DFT results

| crystal | space group | system | theory | remark | result | experiment |
|---|---|---|---|---|---|---|
| tetragonal Au4Cu intermetallic | I4/mmm, no. 139 | (101) slab, d_slab = 11.3 Å | LDA | doubtful: it includes the strain energy of another functional's geometry | surface energy 1.83 J/m² | Cu0.2Au0.8 (alloy): mean surface energy = 1.14 J/m² (1123 K) |
| monoclinic Sn3AsTe2 | C2/m, no. 12 | (001) slab, d_slab = 6.6 Å | r2SCAN+rVV10 | - | density of states within about 0.2 eV of the Fermi level 0.370 states/eV per atom | - |
| NaTaOCl4 | C2/m | sheet, 2 layers | rev-vdW-DF2 | doubtful: the cells may differ in a second way, such as a distortion that only some of them made, so their differences needn't come from the stated change | ionization potential 8.05 eV | - |
| TiMnO4 | P21/c | neutral O vacancy (next to 2 Mn and 1 Ti), 36-atom cell, from the pure elements | r²SCAN | - | formation energy 2.85 eV | - |
| Ta | Im-3m | Re substituting for Ta, 1 in 32 | r²SCAN | - | substitution energy -1.10 eV | - |
| monoclinic In2GaP2Sb | Cm, no. 8 | - | GGA-PBEsol | doubtful: it relaxed to a cell whose proportions differ from the given one's by over 8% | volume 26.2 Å³ per atom | - |
| LaYZn4Ga4 | Cmmm | - | PET-OMat-S (machine-learned potential) | - | volume 19.4 Å³ per atom | - |
| IrRh2CoAl4 | R-3m | (11-20) surface, 6.2 Å film | r²SCAN | - | mean distance to the nearest neighbour 2.514 Å; distance between the film's outermost nuclei 4.284 Å; shortest distance between two atoms 2.488 Å | - |
| trigonal calcium bismuth nitride (Ca9Bi3N2) | P-3m1, no. 164 | - | GGA-PBEsol | - | density of states within about 0.4 eV of the Fermi level 0.396 states/eV per atom | - |
| ThC | - | (001) film, about 8 Å thick, with Zr for the outermost Th | GGA-PBEsol | - | density of states within about 0.2 eV of the Fermi level 0.624 states/eV per atom | - |
| tetragonal TiGa2 intermetallic | I41/amd, no. 141 | (001) slab, d_slab = 12.1 Å | HSE | - | density of states within about 0.2 eV of the Fermi level 0.290 states/eV per atom | - |
| tetragonal copper indium selenide (CuInSe2) | I-42m, no. 121 | - | PBEsol+D3(BJ) | - | computed band gap 1.13 eV | CuInSe2 (chalcopyrite, I-42d): band gap = 1.01 eV (300 K) |
| monoclinic HfZrS2Se2 | C2/m, no. 12 | - | r2SCAN+rVV10 | - | hole mass (harmonic mean over directions) 0.688 m_e | - |
| tetragonal silver cadmium aluminum selenide (AgCd2AlSe4) | I-42m, no. 121 | - | HSE | - | lattice constant a 6.086 Å; lattice constant c 11.61 Å; density 5.219 g/cm³; mean distance to the nearest neighbour 2.500 Å; shortest distance between two atoms 2.401 Å | - |
| tetragonal Co2Pt intermetallic | I4/mmm, no. 139 | (110) slab, d_slab = 5.6 Å | GGA-PBEsol | - | density of states within about 0.2 eV of the Fermi level 1.256 states/eV per atom; spin polarisation near the Fermi level -58.79 %; largest spin moment on one atom 1.971 μB | - |
| monoclinic GeSi7 | C2/m, no. 12 | - | GFN1-xTB (tight binding) | doubtful | density of states within about 0.4 eV of the Fermi level 0.732 states/eV per atom | - |
| fergusonite LuNbO4 | C2/c | As substituting for O (4-fold site), 1 in 16 | r2SCAN+D3(BJ)-ATM | - | net spin moment of the cell 1 μB; largest spin moment on one atom 0.415 μB | - |
| rhombohedral cadmium mercury zinc selenide (CdHg2Zn2Se5) | R3m, no. 160 | (11-20) slab, d_slab = 4.2 Å | r²SCAN | - | ionization potential 5.86 eV | - |
| monoclinic Ga6Al2As3Sb5 | Pm, no. 6 | neutral V_Ga center (site 2 of 6), 32-site supercell | LDA | - | computed gap between filled and empty levels 0.000 eV | - |
| tetragonal Fe3Ni intermetallic | I4/mmm, no. 139 | - | r²SCAN | - | lattice constant a 3.460 Å; lattice constant c 7.802 Å | - |
| triclinic Ag2HgGeTeS3 | P1, no. 1 | - | GGA-PBEsol | - | energy of mixing from Ag2HgGeTe4 and Ag2HgGeS4 in the I-4 structure 16.18 meV/atom | - |
| tetragonal titanium indium antimonide (Ti5In2Sb) | I4/mmm, no. 139 | - | TM | - | density of states within about 0.4 eV of the Fermi level 0.929 states/eV per atom | - |
| tetragonal iron iridium cobalt germanide (Fe4IrCoGe2) | P-4m2, no. 115 | Si_Ge center, site fraction 1/8 | PBEsol+DMFT | - | largest lasting moment of a d shell in the paramagnet 2.546 μB; largest instantaneous moment of a d shell 2.748 μB | - |
| tetragonal PtCu4 intermetallic | I4/m, no. 87 | (001) slab, d_slab = 7.4 Å | optB88-vdW | doubtful: the k-mesh, or the interpolation on it, may be too coarse | work function 4.91 eV | - |